{"formula": "Zr5Sb3S", "sg": "P-31m", "case": "neutral Zr monovacancy (17-fold site), pure-element reservoirs, 54-atom supercell", "xc": "MACE-MPA-0 (machine-learned potential)", "formation energy [eV]": 1.36}